{"formula": "Mn₆IrCo", "sg": "No. 187", "case": "zinc atom occupying a cobalt lattice site, 1 out of 6", "xc": "DFT (r2SCAN)", "ΔE_sub [eV]": -0.06}
{"formula": "eta2-AlCu", "case": "germanium atom occupying a copper lattice site (site 3 of 3), 1 out of 15", "xc": "hybrid DFT (HSE06)", "mean density of states in a window of roughly ±0.4 eV centred on E_F [states/eV per atom]": 0.212}
{"formula": "SrPt₂ZnIn", "sg": "No. 119", "case": "neutral platinum monovacancy, 25 atoms per supercell, pure elements as reference", "xc": "hybrid DFT (HSE06)", "remark": "doubtful: it includes the strain energy of another functional's geometry", "defect formation enthalpy ΔH_f [eV]": 1.76}
{"formula": "ordered Hf₀.₅Zr₀.₅Ge(010)", "sg": "No. 26", "case": "10.7 Å thick", "xc": "hybrid DFT (HSE06)", "remark": "doubtful: it includes the strain energy of another functional's geometry", "surface energy γ [J m-2]": 2.28}
{"formula": "B2 PdCu", "sg": "No. 221", "case": "silver atom occupying a palladium lattice site, 1 out of 16", "xc": "DFT (r2SCAN)", "lattice constant a [Å]": 2.984, "mean dopant-site bond length (CN = 8) [Å]": 2.611, "ΔV_atom/V_atom [%]": 0.432}
{"formula": "Sr₂SbBr", "sg": "No. 141", "xc": "PET-MAD-S 1.6 (machine-learned potential)", "E_form [eV atom⁻¹]": -1.79}
{"formula": "V5GaAl2", "sg": "I4/mmm", "case": "(100) surface, 9.1 Å film", "xc": "BEEF-vdW", "remark": "doubtful: it includes the strain energy of another functional's geometry", "surface energy γ [J m-2]": 2.04}
{"formula": "ordered HfS₁.₅Te₀.₅", "sg": "No. 12", "xc": "rVV10", "E_form [eV atom⁻¹]": -1.45}